DFT results

Calculations on La₁₄ScMg (P4/mmm) with r2SCAN yield a mean Bader basin volume (La) of 36.1 Å³, a mean Bader basin volume (Sc) of 28.0 Å³ and a mean Bader basin volume (Mg) of 31.9 Å³.
With r2SCAN, we obtain for Cu₃Al₂ (R-3m) a mean Bader basin volume (Cu) of 15.3 Å³ and a mean Bader basin volume (Al) of 8.5 Å³.
With r2SCAN, we obtain for strontium zirconate (SrZrO₃) (Imma) a mean Bader basin volume (Sr) of 16.6 Å³, a mean Bader basin volume (Zr) of 9.9 Å³ and a mean Bader basin volume (O) of 14.4 Å³.
With r2SCAN, we obtain for Sc3Cu3GeSi2 (P-62m) a mean Bader basin volume (Sc) of 10.9 Å³, a mean Bader basin volume (Cu) of 15.0 Å³, a mean Bader basin volume (Ge) of 20.5 Å³ and a mean Bader basin volume (Si) of 21.5 Å³.
With r2SCAN, we obtain for Ti₂Ni₃Cu₂ (C2/m) a mean Bader basin volume (Ti) of 9.4 Å³, a mean Bader basin volume (Ni) of 12.8 Å³ and a mean Bader basin volume (Cu) of 13.8 Å³.
With r2SCAN, we obtain for SrLa₂MgRh (P4/mmm) a mean Bader basin volume (Sr) of 29.5 Å³, a mean Bader basin volume (La) of 35.8 Å³, a mean Bader basin volume (Mg) of 19.5 Å³ and a mean Bader basin volume (Rh) of 48.6 Å³.
Calculations on Hf₃P (P4₂/n) with r2SCAN yield a mean Bader basin volume (Hf) of 17.9 Å³ and a mean Bader basin volume (P) of 21.7 Å³.
Calculations on La₂Rh₄GaSn₃ (P-4m2) with r2SCAN yield a mean Bader basin volume (La) of 22.3 Å³, a mean Bader basin volume (Rh) of 22.2 Å³, a mean Bader basin volume (Ga) of 16.4 Å³ and a mean Bader basin volume (Sn) of 20.6 Å³.
Calculations on RbTiSe₂S (P-1) with r2SCAN+rVV10 yield a mean Bader basin volume (Rb) of 28.0 Å³, a mean Bader basin volume (Ti) of 10.1 Å³, a mean Bader basin volume (Se) of 34.1 Å³ and a mean Bader basin volume (S) of 31.1 Å³.
With r2SCAN, we obtain for Mg₄Pd₂Zn₃ (P-3m1) a mean Bader basin volume (Mg) of 5.9 Å³, a mean Bader basin volume (Pd) of 29.0 Å³ and a mean Bader basin volume (Zn) of 21.3 Å³.
With r2SCAN, we obtain for AgCd₂GaO₄ (I-42m) a mean Bader basin volume (Ag) of 20.3 Å³, a mean Bader basin volume (Cd) of 16.7 Å³, a mean Bader basin volume (Ga) of 8.8 Å³ and a mean Bader basin volume (O) of 14.0 Å³.
With r2SCAN, we obtain for Fe₅Al₄ (I4/mmm) a mean Bader basin volume (Fe) of 15.0 Å³ and a mean Bader basin volume (Al) of 10.3 Å³.
Calculations on Hf₄CO (I4₁md) with r2SCAN yield a mean Bader basin volume (Hf) of 17.5 Å³, a mean Bader basin volume (C) of 14.3 Å³ and a mean Bader basin volume (O) of 10.1 Å³.
With r2SCAN, we obtain for CrMnB₂ (Amm2) a mean Bader basin volume (Cr) of 8.7 Å³, a mean Bader basin volume (Mn) of 8.9 Å³ and a mean Bader basin volume (B) of 7.9 Å³.
Calculations on Sc₃MgAg₄ (P4/mmm) with r2SCAN yield a mean Bader basin volume (Sc) of 12.0 Å³, a mean Bader basin volume (Mg) of 6.7 Å³ and a mean Bader basin volume (Ag) of 28.3 Å³.
Calculations on Y₂AuGa (P2₁/m) with r2SCAN yield a mean Bader basin volume (Y) of 16.9 Å³, a mean Bader basin volume (Au) of 32.9 Å³ and a mean Bader basin volume (Ga) of 29.2 Å³.
With r2SCAN+rVV10, we obtain for C₁₂H₁₃NO₃ (P2₁) a mean Bader basin volume (C) of 9.1 Å³, a mean Bader basin volume (H) of 6.0 Å³, a mean Bader basin volume (O) of 17.1 Å³ and a mean Bader basin volume (N) of 13.5 Å³.
With r2SCAN+rVV10, we obtain for KTlSiTe2Se (C2/m) a mean Bader basin volume (K) of 23.5 Å³, a mean Bader basin volume (Tl) of 33.2 Å³, a mean Bader basin volume (Si) of 13.5 Å³, a mean Bader basin volume (Te) of 46.3 Å³ and a mean Bader basin volume (Se) of 40.5 Å³.
Calculations on NaFe₃Al₆Si₆O₂₁(BO₃)₃F (R3m) with r2SCAN+U yield a mean Bader basin volume (Na) of 9.0 Å³, a mean Bader basin volume (Fe) of 7.9 Å³, a mean Bader basin volume (Al) of 3.2 Å³, a mean Bader basin volume (Si) of 2.7 Å³, a mean Bader basin volume (B) of 1.4 Å³ and a mean Bader basin volume (O) of 14.5 Å³.
With r2SCAN+rVV10, we obtain for C3H10N2TeZn (Pbcm) a mean Bader basin volume (N) of 13.3 Å³, a mean Bader basin volume (H) of 5.9 Å³, a mean Bader basin volume (Zn) of 15.5 Å³, a mean Bader basin volume (C) of 8.1 Å³ and a mean Bader basin volume (Te) of 48.6 Å³.
Calculations on TlIn₂Br₄ (C2/m) with r2SCAN+rVV10 yield a mean Bader basin volume (Tl) of 32.7 Å³, a mean Bader basin volume (In) of 28.4 Å³ and a mean Bader basin volume (Br) of 38.3 Å³.
With r2SCAN, we obtain for Mn₂NbGa (P4/mmm) a mean Bader basin volume (Mn) of 14.0 Å³, a mean Bader basin volume (Nb) of 16.0 Å³ and a mean Bader basin volume (Ga) of 16.8 Å³.
Calculations on antiperovskite Y₃SnC with r2SCAN yield a mean Bader basin volume (Y) of 17.0 Å³, a mean Bader basin volume (Sn) of 46.2 Å³ and a mean Bader basin volume (C) of 19.3 Å³.
With r2SCAN, we obtain for Heusler Co2TiAl (Fm-3m) a mean Bader basin volume (Co) of 16.8 Å³, a mean Bader basin volume (Ti) of 9.2 Å³ and a mean Bader basin volume (Al) of 6.4 Å³.
With r2SCAN, we obtain for Cu₃Te₂S₂ (C2/m) a mean Bader basin volume (Cu) of 13.4 Å³, a mean Bader basin volume (Te) of 29.2 Å³ and a mean Bader basin volume (S) of 22.3 Å³.
Calculations on SrAuZn₂Al (I4mm) with r2SCAN yield a mean Bader basin volume (Sr) of 19.1 Å³, a mean Bader basin volume (Au) of 30.7 Å³, a mean Bader basin volume (Zn) of 20.1 Å³ and a mean Bader basin volume (Al) of 15.2 Å³.
With r2SCAN+rVV10, we obtain for C₁₄H₁₈O₆ (P-1) a mean Bader basin volume (C) of 8.3 Å³, a mean Bader basin volume (H) of 5.7 Å³ and a mean Bader basin volume (O) of 15.3 Å³.
Calculations on Mg₂RhIn₃ (P6₃/mmc) with r2SCAN yield a mean Bader basin volume (Mg) of 8.3 Å³, a mean Bader basin volume (Rh) of 27.3 Å³ and a mean Bader basin volume (In) of 27.4 Å³.
Calculations on CrPd₁₂Zn₃ (P4/mmm) with r2SCAN yield a mean Bader basin volume (Cr) of 10.6 Å³, a mean Bader basin volume (Pd) of 15.7 Å³ and a mean Bader basin volume (Zn) of 11.2 Å³.
With r2SCAN, we obtain for CsRu(SO₄)₂ (R-3) a mean Bader basin volume (Cs) of 36.4 Å³, a mean Bader basin volume (Ru) of 12.0 Å³, a mean Bader basin volume (S) of 3.6 Å³ and a mean Bader basin volume (O) of 14.9 Å³.
With r2SCAN+U, we obtain for Mn₂VSbO₆ (P2₁/c) a mean Bader basin volume (Mn) of 10.0 Å³, a mean Bader basin volume (V) of 8.0 Å³, a mean Bader basin volume (Sb) of 8.7 Å³ and a mean Bader basin volume (O) of 11.9 Å³.
With r2SCAN+rVV10, we obtain for KPb₂SbCl₈ (P2/m) a mean Bader basin volume (K) of 20.8 Å³, a mean Bader basin volume (Pb) of 24.9 Å³, a mean Bader basin volume (Sb) of 18.6 Å³ and a mean Bader basin volume (Cl) of 34.4 Å³.